Simulation summary

O vacancy complexed with 2 H near the Al2O3/As-terminated GaAs(001) heterointerface, 1.8 Å into the amorphous Al2O3 from interface 1, the upper As-terminated (001) face of GaAs against Al2O3
functional: HISS
remark: one site in one model; a metastable level in HSE06; the passivant doesn't stay bonded at the defect; its depth differs with its charge; the same calculation in HSE06 missed its lab check
E(+2/+1) − EV, with EV of GaAs: 0.65 eV